First-principles data

Ta_{Ti} in FeB-type titanium monosilicide (Pnma, orthorhombic) (12.5% Ta) was studied in DFT (PBE) (remark: doubtful: the average over energy may be far from the value at the Fermi level itself, and can even change the other way), where its average DOS within approximately ±0.4 eV of the Fermi level equals 0.423 states/eV per atom.
Within WC, a neutral W interstitial in W2C (Pbcn) (24-atom cell) is found to have an average DOS within approximately ±0.4 eV of the Fermi level of 0.448 states/eV per atom.
ordered W₀.₆Mo₀.₄Si₂ (Fmmm, orthorhombic) was studied in DFT (PBE), where its average DOS within approximately ±0.4 eV of the Fermi level equals 0.130 states/eV per atom.
S_{Te} (next to 3 Pd) in PdPtTe₂ (palladium platinum telluride) (R3m, rhombohedral) (1 in 14) was studied in optB88-vdW, where its average DOS within approximately ±0.4 eV of the Fermi level equals 0.489 states/eV per atom.
Within DFT (PBEsol), neutral V_{Si} (site 3 of 7) in ordered TaWGe₀.₅Si₃.₅ (Cm, monoclinic) (36-atom cell) is found to have an average DOS within approximately ±0.4 eV of the Fermi level of 0.315 states/eV per atom.
Mn_{Fe} in iron palladium (FePd) (R3̄m, rhombohedral) (1 in 16) was studied in DFT (PBEsol), where its average DOS within approximately ±0.4 eV of the Fermi level equals 0.950 states/eV per atom, its spin polarization around the Fermi energy equals -58.87 %, its total magnetization of the cell equals 51.02 μ_B and its maximum site-projected spin moment equals 3.519 μ_B.
Pb_{Ag} (site 1 of 2) in Ag₃Sb (silver antimonide) (Pmmn, orthorhombic) (8.33% Pb) was studied in revPBE, where its average DOS within approximately ±0.4 eV of the Fermi level equals 0.287 states/eV per atom.
Hf₆NiSb₂ (hafnium nickel antimonide) (P31m, trigonal) was studied in r2SCAN meta-GGA, where its average DOS within approximately ±0.4 eV of the Fermi level equals 0.567 states/eV per atom.
Pt4S2SbSe5 (P3m1) (far pair) was studied in PBE+D3(BJ), where its average DOS within approximately ±0.4 eV of the Fermi level equals 0.264 states/eV per atom and its pair interaction energy E_int (negative values indicate attraction) equals -0.149 eV.
S_{B} (site 1 of 2) in FeNiB₂ (iron nickel boride) (Pmc2₁, orthorhombic) (25% S) was studied in r2SCAN meta-GGA, where its average DOS within approximately ±0.4 eV of the Fermi level equals 0.485 states/eV per atom, its spin polarization around the Fermi energy equals -32.94 %, its total magnetization of the cell equals 4.167 μ_B and its maximum site-projected spin moment equals 2.278 μ_B.
Neutral V_{N} (site 4 of 5) in In₆N₅P (P3m1, trigonal) (36-atom cell) was studied in DFT (PBEsol), where its average DOS within approximately ±0.4 eV of the Fermi level equals 0.132 states/eV per atom.
Neutral Oᵢ in intermetallic W₂Ta₃ (Fmmm, orthorhombic) (35-atom cell) was studied in DFT (PBEsol), where its average DOS within approximately ±0.4 eV of the Fermi level equals 0.712 states/eV per atom.
Neutral V_{N} in Zr₂CN (R3̄m, rhombohedral) (28-atom cell) was studied in DFT (PBEsol), where its average DOS within approximately ±0.4 eV of the Fermi level equals 0.238 states/eV per atom.
Ta_{Zr} in rock salt zirconium carbide (12.5% Ta) was studied in DFT (PBEsol), where its average DOS within approximately ±0.4 eV of the Fermi level equals 0.182 states/eV per atom.
Within DFT (PBEsol), Ta2NbWO8 (P-1) is found to have an average DOS within approximately ±0.4 eV of the Fermi level of 0.426 states/eV per atom.
Within LAK, RuCo2 (P-3m1) (remark: not the ground state) is found to have an average DOS within approximately ±0.4 eV of the Fermi level of 0.722 states/eV per atom, a spin polarization around the Fermi energy of -26.19 % and a maximum site-projected spin moment of 2.023 μ_B.